monoclinic Pb3(PO4)2 [C2/c, #15], (100) surface, against: CdTe by band alignment (HSE06, as a correction to r2SCAN+rVV10) → HSE06 CBO vs. CdTe at the lowest-energy facet 2.83 eV, HSE06 hole injection barrier from CdTe at the lowest-energy surface 0.38 eV, HSE06 limiting barrier height for carriers from CdTe 0.38 eV